Compound; Space group; Functional; Other spins edge below the valence band top [eV]; Other spins edge above the conduction band bottom [eV]
Na7U5Si4O24; P-1; r2SCAN+U; 0.89; 0.06
sodium silver cerium chloride (NaAg₂CeCl₆); P2₁/c; r2SCAN+U; 0.88; 0.50
MgMn₅Ti(PO₄)₆; P1; r2SCAN+U; 0.32; 1.82
Eu2PdH4; Pnma; r²SCAN; 1.23; 0.55
Tl₂PaI₄Br₂; C2/m; r2SCAN+rVV10; 1.61; 0.42
LiAgPuBr6; P-31c; r2SCAN+U; 0.07; 1.36
Na₄AgTeO₆; C2/c; r²SCAN; 0.72; 1.35
CaMnTi8(PO4)12; R-3; r2SCAN+U; 0.12; 0.02
gadolinium actinium vanadium oxide (GdAcV₂O₈); I4̄m2; r²SCAN; 0.02; 0.07
mercury neptunium tin chloride (HgNpSnCl₆); P312; r2SCAN+rVV10; 0.17; 0.54
zinc manganese chromium selenide (Zn₃MnCr₈Se₁₆); R3m; r²SCAN; 0.34; 0.03
EuI₃O₉; P2₁/c; r²SCAN; 0.05; 3.46